Calculated properties

Task: estimate the PBE result for TiTaCAl (R3m, no. 160) (+3% uniaxial strain along [11-20], other dimensions held).
Answer: density of states within about 0.2 eV of the Fermi level 0.371 states/eV per atom, mean Fermi velocity 3.375 10⁵ m/s, energy relative to the unstrained cell 12.36 meV/atom and uniaxial stress, positive in tension 8.700 GPa

Task: estimate the PBE result for SbAlNAs (P3m1, no. 156) (on the lattice of GaAlNAs).
Answer: density of states within about 0.2 eV of the Fermi level 0.161 states/eV per atom and mean Fermi velocity 6.565 10⁵ m/s

Task: estimate the PBE result for CuSi3 (P-6m2) (remark: doubtful).
Answer: density of states within about 0.2 eV of the Fermi level 0.365 states/eV per atom and mean Fermi velocity 9.981 10⁵ m/s

Task: estimate the r2SCAN result for γ-TiH (P42/mmc, no. 131).
Answer: density of states within about 0.2 eV of the Fermi level 0.478 states/eV per atom and mean Fermi velocity 2.779 10⁵ m/s

Task: estimate the PBEsol result for ordered CdS0.4Se0.6 (C2/m, no. 12) (+6.75% shear strain between [100] and [010]) (remark: doubtful).
Answer: density of states within about 0.2 eV of the Fermi level 0.131 states/eV per atom

Q: What does LDA give for Cu2CoPtAl4 (Cmmm) (+2% biaxial strain in the (100) plane)?
A: The density of states within about 0.2 eV of the Fermi level is 0.399 states/eV per atom, the spin polarisation near the Fermi level is -3.61 % and the largest spin moment on one atom is 0.144 μB.

Task: estimate the PBE result for AgCuAl2 (Fm-3m, no. 225).
Answer: density of states within about 0.2 eV of the Fermi level 0.416 states/eV per atom, mean Fermi velocity 9.175 10⁵ m/s, Drude plasma energy (mean over directions) 8.020 eV and resistivity times mean free path, ρλ (mean over directions) 7.787 10⁻¹⁶ Ω m²

Task: estimate the LAK result for ordered CoPdGe0.5Si1.5 (Pm, no. 6).
Answer: density of states within about 0.2 eV of the Fermi level 0.263 states/eV per atom

Task: estimate the WC result for WTi3CN3 (P3m1, no. 156).
Answer: density of states within about 0.2 eV of the Fermi level 0.650 states/eV per atom

Task: estimate the PBE result for Ba2MnVO6 (Pmm2).
Answer: density of states within about 0.2 eV of the Fermi level 0.199 states/eV per atom, spin polarisation near the Fermi level 11.71 % and largest spin moment on one atom 3.255 μB

Q: What does rSCAN give for body-centered cubic Mo (+2.4% biaxial strain in the (001) plane)?
A: The density of states within about 0.2 eV of the Fermi level is 0.595 states/eV per atom, the mean Fermi velocity is 7.981 10⁵ m/s, the energy relative to the unstrained cell is 29.77 meV/atom and the mean in-plane stress, positive in tension is 12.06 GPa.

Q: What does r2SCAN+D3(BJ) give for Sr2N (R-3m, no. 166)?
A: The density of states within about 0.2 eV of the Fermi level is 0.307 states/eV per atom and the mean Fermi velocity is 4.872 10⁵ m/s.

Q: What does TPSS give for PbZnTe2 (R-3m, no. 166)?
A: The density of states within about 0.2 eV of the Fermi level is 0.142 states/eV per atom.

Q: What does PBEsol give for W2TiN3 (P-6m2, no. 187)?
A: The density of states within about 0.2 eV of the Fermi level is 0.366 states/eV per atom.

Task: estimate the PBEsol result for HfSi2 (Fm-3m).
Answer: density of states within about 0.2 eV of the Fermi level 0.754 states/eV per atom, mean Fermi velocity 5.207 10⁵ m/s and energy relative to the Fddd structure 824.4 meV/atom

Q: What does LDA+SOC give for ordered Ga0.5Al0.5 (R-3m, no. 166) (-2% biaxial strain in the (0001) plane)?
A: The density of states within about 0.2 eV of the Fermi level is 0.405 states/eV per atom.

Task: estimate the r2SCAN result for NiPtTe2 (P-3m1, no. 164).
Answer: density of states within about 0.2 eV of the Fermi level 0.627 states/eV per atom and mean Fermi velocity 5.132 10⁵ m/s

Q: What does PBE give for Fe3Ni4 (C2/m, no. 12) (-3% biaxial strain in the (100) plane, other dimensions held)?
A: The density of states within about 0.2 eV of the Fermi level is 0.934 states/eV per atom, the spin polarisation near the Fermi level is -59.34 %, the largest spin moment on one atom is 2.570 μB, the energy relative to the unstrained cell is 30.92 meV/atom and the mean in-plane stress, positive in tension is -15.90 GPa.

Task: estimate the BLYP result for LiAuSb (P4/nmm, no. 129) (-3% biaxial strain in the (100) plane).
Answer: density of states within about 0.2 eV of the Fermi level 0.594 states/eV per atom, energy relative to the unstrained cell 6.580 meV/atom and mean in-plane stress, positive in tension -1.587 GPa

Task: estimate the PBE result for PdPb2 (I4/mcm, no. 140) (+1% biaxial strain in the (001) plane, other dimensions held).
Answer: density of states within about 0.2 eV of the Fermi level 0.523 states/eV per atom, energy relative to the unstrained cell 2.322 meV/atom and mean in-plane stress, positive in tension 1.440 GPa

Task: estimate the rev-vdW-DF2 result for simple cubic Bi.
Answer: density of states within about 0.2 eV of the Fermi level 0.571 states/eV per atom and mean Fermi velocity 16.46 10⁵ m/s

Q: What does PBEsol give for ScHfRu2 (P4/mmm)?
A: The density of states within about 0.2 eV of the Fermi level is 0.458 states/eV per atom and the mean Fermi velocity is 6.062 10⁵ m/s.

Task: estimate the PBEsol result for Hf5CN4 (R-3m) (-1.6% biaxial strain in the (0001) plane).
Answer: density of states within about 0.2 eV of the Fermi level 0.263 states/eV per atom, energy relative to the unstrained cell 9.545 meV/atom and mean in-plane stress, positive in tension -8.405 GPa

Task: estimate the PBE result for Pd2AgLi (Fm-3m, no. 225) (remark: doubtful).
Answer: density of states within about 0.2 eV of the Fermi level 0.351 states/eV per atom